Simulation summary

Formula  Space group  Case  Method  Remark  EA [eV]
monoclinic Sn₂SrBa₂Sb₄  C2/m  (010) face, 10.7 Å slab  hybrid DFT (HSE06)  doubtful: this k-mesh is coarse for a metal  3.02